Rb2US2Br2 in I4/mmm | r²SCAN+rVV10 | formation energy: -1.8 eV per atom